With DFT (r2SCAN), we obtain for Ge5SSe3Te in R3m (remark: without LO-TO splitting) a highest zone-center phonon frequency of 254 cm-1. Calculations on orthorhombic MnCa2O3 in Immm, no. 71 with DFT-PBEsol (remark: without LO-TO splitting) yield a highest zone-center phonon frequency of 658 cm-1. With PET-OMAD-S (machine-learned potential), we obtain for B2NP in P-4m2 (remark: without LO-TO splitting) a highest zone-center phonon frequency of 947 cm-1. Calculations on orthorhombic Ni5Ta in Cmmm, no. 65 with HISS (remark: without LO-TO splitting) yield a highest zone-center phonon frequency of 274 cm-1. Calculations on trigonal K6O2S in P-31m, no. 162 (under an applied pressure of 1.5 GPa) with DFT-PBEsol (remark: without LO-TO splitting) yield a highest zone-center phonon frequency of 318 cm-1. With PET-OMat-S (machine-learned potential), we obtain for rutile-type ZrO2 (under an applied pressure of 4 GPa) (remark: without LO-TO splitting) a highest zone-center phonon frequency of 769 cm-1. As measured, ZrO2 (monoclinic, P21/c) at ambient pressure has a highest zone-centre phonon of 757 cm⁻¹ (highest Raman-active mode, Raman spectroscopy). Calculations on YZrTaO6 in P42nm (on the lattice of ScZrTaO6) with DFT (r2SCAN) (remark: without LO-TO splitting) yield a highest zone-center phonon frequency of 893 cm-1. With r2SCAN+D3(BJ), we obtain for orthorhombic LuYCsF7 in Amm2, no. 38 (remark: without LO-TO splitting) a highest zone-center phonon frequency of 504 cm-1. Calculations on hexagonal Mo2WSe2Te4 in P-6m2, no. 187 with r2SCAN+rVV10 (remark: without LO-TO splitting) yield a highest zone-center phonon frequency of 297 cm-1. With DFT-PBEsol, we obtain for monoclinic AuCsICl in Cm, no. 8 (remark: without LO-TO splitting) a highest zone-center phonon frequency of 324 cm-1. Calculations on monoclinic Au5Ge in C2/m, no. 12 with DFT-PBEsol (remark: without LO-TO splitting) yield a highest zone-center phonon frequency of 137 cm-1. Calculations on tetragonal Ga3RuBa in I4mm, no. 107 with DFT-PBEsol (remark: without LO-TO splitting) yield a highest zone-center phonon frequency of 253 cm-1.